Simulation summary

With r2SCAN + SOC, we obtain for trigonal Br4 Cl3 Nb3 Te1 (P3m1) a valence spin splitting of 6 meV, a valence spin splitting coefficient α of 0.05 eV Å and a conduction spin splitting of 0.00 meV.
Calculations on orthorhombic Ge1 Pt3 Sr4 (Pmm2) with r²SCAN yield an electrons per atom (filled shells, Pt 5d) of 9.4, a band centre from the Fermi level (filled shells, Pt 5d) of -2.70 eV, an electrons per atom (filled shells, Ge 4s) of 1.7, a band centre from the Fermi level (filled shells, Ge 4s) of -8.44 eV, an electrons per atom (filled shells, Ge 4p) of 3.6 and a band centre from the Fermi level (filled shells, Ge 4p) of -2.21 eV.
With r2SCAN+rVV10, we obtain for C13H12N4O9S (P-1) a field gradient Vzz (S) of 2.65 ×10²¹ V/m², a field gradient's asymmetry (S) of 0.53, a quadrupole coupling size (S) of 4.44 MHz and a highest NQR line (S) of 2.32 MHz.
Calculations on NaBCl4 (I-42m) with r²SCAN yield a field gradient Vzz (Na) of -0.34 ×10²¹ V/m², a field gradient's asymmetry (Na) of 0.00, a quadrupole coupling size (Na) of 0.865 MHz, a highest NQR line (Na) of 0.432 MHz, a field gradient Vzz (B) of 0.014 ×10²¹ V/m² and a field gradient's asymmetry (B) of 0.00.